Computed values

Crystal, Symmetry, Functional, Energy spacing of the two uppermost valence bands [eV]
AgIBr2, C2/m, r2SCAN+rVV10, 0.44
CuIn5Te8, P-42m, r2SCAN+rVV10, 0.00